Simulation summary

Within r2SCAN, zircon-type AsHoO4 is found to have a single-particle level of the hole polaron measured from the VBM of 1.86 eV and a STH binding energy of 0.61 eV.
Within r2SCAN, Al2LaO6Y (Pmc2_1, orthorhombic) is found to have a single-particle level of the hole polaron measured from the VBM of 1.69 eV and a STH binding energy of 0.51 eV.
Within r2SCAN, Ba2O6TeZn (R-3m, rhombohedral) is found to have a single-particle level of the hole polaron measured from the VBM of 1.79 eV and a STH binding energy of 0.53 eV.
Within r2SCAN+rVV10, TlBi2Cl7 (P-1) is found to have a single-particle level of the hole polaron measured from the VBM of 1.96 eV, a STH binding energy of 0.66 eV and an energy barrier for small-polaron hopping of holes of 0.39 eV.
AlO4P (C2/c, monoclinic) was studied in r2SCAN, where its single-particle level of the hole polaron measured from the VBM equals 2.34 eV and its STH binding energy equals 0.91 eV.
rock-salt ClLi (Fm-3m, cubic) was studied in r2SCAN, where its single-particle level of the hole polaron measured from the VBM equals 3.06 eV and its STH binding energy equals 1.05 eV.
BaF5ISn2 (Pmma, orthorhombic) was studied in r2SCAN+rVV10, where its single-particle level of the hole polaron measured from the VBM equals 1.15 eV and its STH binding energy equals 0.26 eV.
H2O6P2Th (P-3m1, trigonal) was studied in r2SCAN+rVV10, where its single-particle level of the hole polaron measured from the VBM equals 1.99 eV and its STH binding energy equals 0.67 eV.
Within r2SCAN+rVV10, CeH2O6P2 (P-3m1, trigonal) is found to have a single-particle level of the hole polaron measured from the VBM of 1.18 eV and a STH binding energy of 0.37 eV.
RbDyO2 (R-3m) was studied in r2SCAN, where its single-particle level of the hole polaron measured from the VBM equals 1.30 eV and its STH binding energy equals 0.47 eV.
Li2CdCl4 (Imma) was studied in r2SCAN, where its single-particle level of the hole polaron measured from the VBM equals 2.89 eV, its STH binding energy equals 1.01 eV and its energy barrier for small-polaron hopping of holes equals 0.21 eV.
Within r2SCAN, Bi2O13P4 (C2/c, monoclinic) is found to have a single-particle level of the hole polaron measured from the VBM of 2.38 eV and a STH binding energy of 0.93 eV.
Within r2SCAN, CsLiSO4 (Pnma) is found to have a single-particle level of the hole polaron measured from the VBM of 2.66 eV and a STH binding energy of 1.08 eV.
CsAg(NO3)2 (C2/m) was studied in r2SCAN, where its single-particle level of the hole polaron measured from the VBM equals 2.65 eV and its STH binding energy equals 1.24 eV.
Cl6Cs2NaTb (Fm-3m, cubic) was studied in r2SCAN+rVV10, where its single-particle level of the hole polaron measured from the VBM equals 2.92 eV and its STH binding energy equals 0.97 eV.
Cl3LiPb (R3c, rhombohedral) was studied in r2SCAN+rVV10, where its single-particle level of the hole polaron measured from the VBM equals 1.50 eV and its STH binding energy equals 0.59 eV.